Calculations on the O vacancy neighboring Ti-site Mg in antiferrodistortive SrTiO$_{3}$ (charge +1, spin 1/2, on the O site with 4 Sr and 2 Ti at a mean 2.49 Å, about C1 symmetry, nucleus: Sr with 11 O at 2.60 to 2.84 Å, 2.6 Å from the atom with the most spin) with r2SCAN on HSE06 geometries (remark: this charge is never the stable one; some of the distortion may be the host's own; the isotropic part lacks core polarization) yield a ⁸⁷Sr Fermi contact constant a of 5.68 MHz and an axial part (A∥ − A$_{iso}$)/2 of the ⁸⁷Sr hyperfine interaction of -0.29 MHz.
Calculations on an O atom (bonded to 3 Ga; 2.41 Å from the defect) at interstitial H (charge -1; as H on metal; nearest metals Zn at 1.6 Å, Ga at 1.9 Å, Ga at 3.0 Å, Ga at 3.1 Å and Ga at 3.2 Å) in a-InGaZnO (In:Ga:Zn = 1:2:1) with r2SCAN (remark: not checked against measurements; a learned potential made the glass; usually not the lowest form at this charge; without the cell's charged background, about 0.2 eV higher per unit of positive charge; with the core hole its sign may differ) yield an initial-state O 1s core-level binding energy shift relative to the O average in the defect-free film of 0.55 eV and an O 1s BE shift (initial state only, same atom, defective minus pristine) of -0.11 eV.
With LAK on r2SCAN geometries, we obtain for an O atom (of a hydroxyl; neighbours In at 2.19 Å (which has 5 O), In at 2.19 Å (6 O), In at 2.25 Å (5 O); H at 0.969 Å; 0.97 Å from the defect) at interstitial H (charge +1; as a hydroxyl; nearest metals In at 2.5 Å, In at 2.6 Å, In at 2.7 Å, Ga at 2.7 Å and Zn at 3.0 Å) in a-InGaZnO (In:Ga:Zn = 5:1:6) (remark: such values missed their lab check; a learned potential made the glass) a ¹⁷O quadrupolar coupling constant C_Q of -6.15 MHz and an electric-field-gradient (EFG) asymmetry η of 0.37.
Calculations on Zr-site Si neighboring Zr-site Sc in monoclinic ZrO$_{2}$ (P2$_{1}$/c) (charge -1, atom: O with 1 Si at 1.65 Å, 1 Zr at 2.22 Å and 1 Sc at 2.31 Å, 1.7 Å from the defect) with r2SCAN yield a ground-state Bader charge of O of -1.50 e and a shift in the QTAIM atomic charge of O from its value in the defect-free crystal of -0.20 e.